Computed values

Formula & Symmetry & Case & Method & Remark & Result & observed \\
\hline
CoAgF$_4$ (010) surface & Cmmm & thickness t = 14.5 Å & DFT-PBEsol & not the ground state & magnetic moment 0.64 μ_B/atom & - \\
FrSeO2F & P21/m & - & r²SCAN+D3(BJ)-ATM & - & hole eff. mass (directional harmonic avg.) 3.354 m_e & - \\
Zn$_8$Pt$_2$Mn (001) surface & Immm & thickness t = 10.5 Å & DFT (r2SCAN) & not the ground state & average nearest-neighbor distance ⟨d$_{NN}$⟩ 2.585 Å; height difference between the highest and lowest nuclei in the film 9.309 Å; shortest interatomic contact 2.493 Å & - \\
IrTa$_3$Zr$_2$ (10$\bar{1}$0) surface & P6$_3$/mmc & thickness t = 9.5 Å & DFT (r2SCAN) & - & E$_{surf}$ 2.52 J/m^2 & - \\
SnHf$_5$Sb$_2$ (101) surface & I4/mcm & thickness t = 7.5 Å & hybrid DFT (HSE06) & - & theoretical E$_{gap}$ 0.00 eV & - \\
Al$_6$Ga$_{10}$PSe$_{13}$S$_2$ & P3m1 & dopants far apart & DFT (LDA) & doubtful & M$_{tot}$ per cell 0.094 Bohr magnetons & - \\
ordered PbCdS$_{1.5}$Te$_{0.5}$ & Cm & - & DFT-PBEsol & - & lowest optical phonon frequency at Γ (imaginary shown as negative) 42.55 1/cm & - \\
ordered CuAl$_{0.5}$In$_{0.25}$Ga$_{0.25}$O$_2$ & C2/m & - & DFT (r2SCAN) & - & m$_e$* 0.57 m_e & - \\
ZrCaP$_2$ (11$\bar{2}$0) surface & R3m & thickness t = 5.7 Å & r²SCAN+SOC & doubtful: it includes the strain energy of another functional's geometry & E$_{surf}$ 1.34 J/m^2 & - \\
ScAl3N4 & Amm2 & P substituting for N (next to 4 Al), 1 in 32 & DD-RSH-CAM & - & theoretical max. energy gap near E$_F$ 4.035 eV; theoretical gap between the highest occupied and lowest unoccupied levels 4.035 eV & - \\
RuTl$_2$Cl$_2$Br$_4$ (001) surface & C2/m & thickness t = 17.5 Å & DFT-PBEsol & - & workfunction 5.67 eV & - \\
MoO2 & Fm-3m & (311) surface, 8.9 Å film & DFT (LDA) & doubtful & workfunction 4.70 eV & MoO2 (P21/c): work function 5.9 eV (photoemission spectroscopy) \\